At the r²SCAN level, CoSe$_5$ (P2/m, #10) shows an electric field gradient (EFG) V$_{zz}$ at cobalt nuclei of 0.98 ×10²¹ V/m², an asymmetry parameter of the electric field gradient at Co of 0.36, an unsigned quadrupole coupling constant (QCC) of Co of 10.0 MHz and a max. NQR freq. (Co) of 2.11 MHz.

At the r²SCAN level, YMgAu2 (P4/mmm) shows a real permittivity ε′ at 633 nm of -15 and an imaginary relative permittivity (2nk) at 633 nm of 10.

According to r²SCAN, Ca3Ir2Cu2Si4 (Immm) has a Ca-3d N(E$_F$) per eV per Ca atom of 0.32, an Ir-5d N(E$_F$) per eV per Ir atom of 0.18, a Cu-3d N(E$_F$) per eV per Cu atom of 0.067 and a Si-3p N(E$_F$) per eV per Si atom of 0.31.

According to r²SCAN, SrPd$_4$SbAs$_2$ (P4/mmm, #123) has a bulk modulus of 104 GPa.